Calculations on ordered Mg0.8Zn0.2S in R-3m with GGA-PBEsol (remark: without LO-TO splitting) yield a highest-frequency Γ mode without LO–TO splitting of 393 cm-1.